Computed values

Within r2SCAN meta-GGA, Ba2PdGe3 in Fmmm, No. 69 is found to have a modulus of rigidity (G) of 31 GPa and a tensile modulus of 79 GPa.
Within r2SCAN meta-GGA, La2Ni3Ga5 in Ibam, No. 72 is found to have a modulus of rigidity (G) of 48 GPa and a tensile modulus of 125 GPa.
WSi15C16 in I-43m was studied in r2SCAN meta-GGA, where its modulus of rigidity (G) equals 179 GPa and its tensile modulus equals 424 GPa.
La2MgAl7 in P-4m2, No. 115 was studied in r2SCAN meta-GGA, where its modulus of rigidity (G) equals 33 GPa and its tensile modulus equals 86 GPa.
Within r2SCAN meta-GGA, CaSi2O5 in P-1 is found to have a modulus of rigidity (G) of 83 GPa and a tensile modulus of 208 GPa.
HgTeO3 in P-1, No. 2 was studied in r2SCAN meta-GGA, where its modulus of rigidity (G) equals 17 GPa and its tensile modulus equals 42 GPa.
Within r2SCAN meta-GGA, Bi6FeNb3O18 in P1, No. 1 is found to have a modulus of rigidity (G) of 48 GPa and a tensile modulus of 117 GPa.
Within r²SCAN+rVV10, Pb31MnSe32 in Pm-3m, No. 221 is found to have a modulus of rigidity (G) of 30 GPa and a tensile modulus of 77 GPa.
Within r2SCAN meta-GGA, Ti8C3N4 in C2/m, No. 12 is found to have a modulus of rigidity (G) of 182 GPa and a tensile modulus of 442 GPa.
Within r2SCAN meta-GGA, zinc-blende AlAs in F-43m, No. 216 is found to have a modulus of rigidity (G) of 45 GPa and a tensile modulus of 113 GPa. Experiment gives AlAs (F-43m) a shear modulus of 42.4 GPa and a Young's modulus of 116 GPa.
Within r2SCAN meta-GGA, Th2SbP in R-3m, No. 166 is found to have a modulus of rigidity (G) of 46 GPa and a tensile modulus of 119 GPa.
Within DFT (PBEsol), TiAsTe in Immm, No. 71 is found to have a modulus of rigidity (G) of 74 GPa and a tensile modulus of 177 GPa.
Within r2SCAN meta-GGA, CdSiN2 in Pmc2_1, No. 26 is found to have a modulus of rigidity (G) of 85 GPa and a tensile modulus of 221 GPa.
Within r2SCAN meta-GGA, Ni4Si in Cmmm, No. 65 is found to have a modulus of rigidity (G) of 99 GPa and a tensile modulus of 260 GPa.
SrIr2Ge2 in I4/mmm, No. 139 was studied in DFT (PBEsol), where its modulus of rigidity (G) equals 74 GPa and its tensile modulus equals 182 GPa.
Fe2Pd in Fd-3m was studied in r2SCAN meta-GGA, where its modulus of rigidity (G) equals 86 GPa and its tensile modulus equals 222 GPa.